- gas-phase reaction TiF2Cl2 → TiF2Cl + Cl: PBE0-D3(BJ) interatomic distance from titanium to the chlorine atom of the leaving ligand in the reactant 2.172 Å, sum of Wiberg-Mayer bond orders to the leaving ligand 1.05, relaxed bond stiffness (inverse compliance) of the bond being cleaved 269 N/m, net Bader charge on the leaving group in the reactant -0.53 e, unrelaxed electronic dissociation energy 420 kJ/mol
- the gas-phase reaction Ti(MeCp)Cl3 → Ti(MeCp)Cl2 + Cl: PBE0-D3(BJ) interatomic distance from titanium to the chlorine atom of the leaving ligand in the reactant 2.219 Å, sum of Wiberg-Mayer bond orders to the leaving ligand 0.96, relaxed bond stiffness (inverse compliance) of the bond being cleaved 211 N/m, net Bader charge on the leaving group in the reactant -0.58 e, unrelaxed electronic dissociation energy 398 kJ/mol
- gas-phase reaction TiCl(NMe2)3 → Ti(NMe2)3 + Cl: PBE0-D3(BJ) interatomic distance from titanium to the chlorine atom of the leaving ligand in the reactant 2.274 Å, sum of Wiberg-Mayer bond orders to the leaving ligand 0.74, relaxed bond stiffness (inverse compliance) of the bond being cleaved 185 N/m, net Bader charge on the leaving group in the reactant -0.70 e, unrelaxed electronic dissociation energy 514 kJ/mol